Calculated properties

HISS run on F-decorated V_O near the interface between amorphous SiO2 and the (-201) face of β-Ga2O3, 1.0 Å into β-Ga2O3 from interface 1 (remark: one site in one model; shallow levels aren't counted) finished: stable charge with the Fermi level at the VBM of β-Ga2O3 = 1 e, stable charge with the Fermi level at the CBM of β-Ga2O3 = -1 e
TASK run on an O vacancy with added 2 H near the interface of amorphous Al2O3 on β-Ga2O3(-201), 0.7 Å into the amorphous Al2O3 from interface 2 (remark: one site in one model; shallow levels aren't counted; the passivant doesn't stay bonded at the defect; its depth differs with its charge) finished: stable charge with the Fermi level at the VBM of β-Ga2O3 = 4 e, stable charge with the Fermi level at the CBM of β-Ga2O3 = 2 e